According to r²SCAN, Al2NP (space group Pmn2_1, orthorhombic) (pressure: 3 GPa) has a frequency of the lowest Γ-point optical mode (negative values denote imaginary frequencies) of 103.2 cm^-1, a mean phonon thermal conductivity κph at a temperature of 300 K of 40.29 W/(m·K) and a lattice thermal conductivity (κxx + κyy + κzz)/3 at 300 K with one isotope per element of 40.30 W/(m·K).